Calculated properties

CoNiGe$_4$ (R$\bar{3}$m, no. 166), [0001] axis strained uniaxially by -1% | GGA-PBEsol | mean strain normal to the load axis 0.321 %